{"formula": "AlGaIn4N6", "sg": "Pm, no. 6", "case": "-1% uniaxial deformation along [100]", "xc": "HSE06", "calculated minimum vertical band gap [eV]": 1.294, "energy difference ΔE with respect to the unstrained lattice [meV per atom]": 0.859, "uniaxial normal stress (compression negative) [GPa]": -1.974}